{"compound": "Ti2NbZn", "space_group": "P4/mmm", "system": "neutral Zn-on-Ti antisite, 32-atom cell, from the pure elements", "method": "r2SCAN+D3(BJ)", "formation enthalpy [eV]": 0.20}
{"compound": "magnesium zinc oxide (Mg5Zn2O7)", "space_group": "Immm", "method": "SevenNet-l3i5 (machine-learned potential)", "bulk elastic modulus [GPa]": 150}
{"compound": "La-Pt-Ni compound LaPt2Ni", "space_group": "C2/m", "system": "Y substitutional on La (Y_{La}) (20-fold site), 1/9 substitution", "method": "PBEsol", "DOS within ~0.4 eV of E_F [states/eV per atom]": 0.774, "spin polarization near E_F [%]": -4.79, "total magnetization of the cell [μB]": 1.787, "largest single-site spin moment (m_max) [μB]": 0.191}
{"compound": "Mg2STe", "space_group": "I-42d", "system": "(110) surface, 10.7 Å film", "method": "BLYP", "EA [eV]": 3.07}
{"compound": "Ni-Cu-Zn-Al compound NiCuZnAl", "space_group": "P4mm", "system": "Sn substitutional on Al (Sn_{Al}), 1/8 substitution", "method": "WC", "DOS within ~0.4 eV of E_F [states/eV per atom]": 0.348}
{"compound": "In3Bi3TeSe5", "space_group": "Cm", "method": "r2SCAN", "effective mass of electrons [m₀]": 0.62}
{"compound": "strontium tungsten oxide (SrWO4)", "space_group": "C2/c", "system": "Ag substitutional on W (Ag_{W}), 1/4 substitution", "method": "r2SCAN+D3(BJ)", "total magnetization of the cell [μB]": 3, "largest single-site spin moment (m_max) [μB]": 0.859}
{"compound": "calcium gold germanide (Ca5Au4Ge)", "space_group": "P4/mmm", "system": "(101) surface plane, 10.4 Å thick film", "method": "PBEsol", "surface energy per unit area [J m⁻²]": 0.99}
{"compound": "Ta3Nb4Co6", "space_group": "R-3m", "system": "(10-11) surface, 12.6 Å film", "method": "PBEsol", "work function φ [eV]": 4.23}
{"compound": "Heusler NbCo2Al", "system": "Ga substitutional on Al (Ga_{Al}), 1/8 substitution", "method": "PBEsol", "energy of substitution [eV]": 0.32}
{"compound": "Ti2NbGe2", "space_group": "P4/mbm", "method": "r2SCAN+D3(BJ)", "calculated energy band gap [eV]": 0.00}
{"compound": "ZrPb", "space_group": "Pnma", "method": "HSE12s", "calculated energy band gap [eV]": 0.00}
{"compound": "Sc-Nb-Pd compound ScNbPd6", "space_group": "P4/mmm", "system": "neutral Nb antisite on the Sc site (Nb_{Sc}), 32-atom host supercell, chemical potentials taken from the elemental phases", "method": "LAK", "remark": "doubtful: it includes the strain energy of another functional's geometry", "formation enthalpy [eV]": 2.84}
{"compound": "Sc2ZrN3", "space_group": "P-3m1", "system": "Ti substituting for Zr, 1 in 4", "method": "PBEsol", "DOS within ~0.4 eV of E_F [states/eV per atom]": 0.193}
{"compound": "Ni11SbGe4S16", "space_group": "I-4m2", "method": "HSEsol", "DOS within ~0.4 eV of E_F [states/eV per atom]": 0.524}
{"compound": "silver telluride (Ag3Te)", "space_group": "I4/mmm", "system": "(100) surface plane, 6.4 Å thick film", "method": "PBEsol", "work function φ [eV]": 4.60}
{"compound": "In3Bi3Se3S5", "space_group": "P1", "method": "PET-OMAD-S (machine-learned potential)", "bulk elastic modulus [GPa]": 51}
{"compound": "Ba2MgMoO6", "space_group": "Fm-3m", "system": "Zn substituting for Mg, 1 in 4", "method": "BEEF-vdW", "energy of substitution [eV]": 3.11}
{"compound": "HfGe2Si3N8", "space_group": "R-3m", "system": "Sn substitutional on Si (Sn_{Si}), 1/6 substitution", "method": "r2SCAN+rVV10", "remark": "doubtful: it includes the strain energy of another functional's geometry", "energy of substitution [eV]": 3.71}
{"compound": "RbMgMnCl6", "space_group": "C2", "system": "(100) surface, 6.5 Å film", "method": "r2SCAN+rVV10", "largest single-site spin moment (m_max) [μB]": 3.663}
{"compound": "Ti-Pd compound Ti3Pd5", "space_group": "P4/mmm", "system": "Cd substitutional on Pd (Cd_{Pd}) (next to 2 Pd and 8 Ti), 1/20 substitution", "method": "HSE06", "energy of substitution [eV]": 1.35}
{"compound": "zinc molybdenum oxide (Zn3Mo2O9)", "space_group": "P2_1/m", "system": "vanadium substitutional on Zn (site 2 of 3), 1/6 substitution", "method": "HSE06", "calculated largest energy gap near the Fermi level [eV]": 2.217, "calculated electronic gap between occupied and empty levels [eV]": 1.528, "total magnetization of the cell [μB]": 3, "largest single-site spin moment (m_max) [μB]": 2.416}
{"compound": "Ti-Rh compound TiRh2", "space_group": "Pnma", "system": "(100) surface plane, 10.5 Å thick film", "method": "r2SCAN-L", "remark": "doubtful: it includes the strain energy of another functional's geometry", "surface energy per unit area [J m⁻²]": 2.39}
{"compound": "cesium nickel telluride (Cs2Ni3Te4)", "space_group": "Fmmm", "system": "(110) surface plane, 5.7 Å thick film", "method": "PBEsol", "surface energy per unit area [J m⁻²]": 0.50}